First-principles data

Crystal	System	Method	Remark	Result
gaseous Rh(MeCp)2⁻	triplet, anion of: bis(methylcyclopentadienyl)rhodium	ωB97X-D3(BJ)	a ground state's spin is unsure	distance from the Rh centre to the nearest ligand C atom 2.290 Å; longest Rh–C distance from the central atom to a ligand 2.573 Å; MeCp-Rh-MeCp angle 179 degrees
gaseous RhCp(cod)	name: (1,5-cyclooctadiene)(cyclopentadienyl)rhodium	ωB97X-D3(BJ)	-	distance from the Rh centre to the nearest ligand C atom 2.091 Å; longest Rh–C distance from the central atom to a ligand 2.289 Å; Cp-Rh-cod angle 179 degrees
gaseous Rh(allyl)(chd)	chd: 1,3-cyclohexadiene	PBE0-D3(BJ)	-	shortest Rh-C bond length (center to ligand) 2.102 Å; largest Rh-C separation between central Rh and a ligand C 2.172 Å; central Rh atomic charge from intrinsic atomic orbitals 0.49 e; Bader charge of the central Rh atom 0.37 e
gaseous Rh(MeCp)(CO)⁻	doublet, anion of: carbonyl(methylcyclopentadienyl)rhodium	ωB97X-D3(BJ)	-	distance from the Rh centre to the nearest ligand C atom 1.803 Å; longest Rh–C distance from the central atom to a ligand 2.361 Å; C-Rh-MeCp angle 151 degrees